ωB97M-V//r2SCAN+rVV10 run on 5-coordinated surface site of ScF₃ (100), reaction Sc(C2H5)2* + F* + Zn(C2H5)2(g) → Sc(C2H5)3* + ZnF(C2H5)(g) at a top Sc atom (originally bonded to 5 F), periodic surface cell, 1.62 nm² in area (remark: not checked against measurements; includes a rearrangement of the surface) finished: reaction energy of the ligand uptake step = 1.94 eV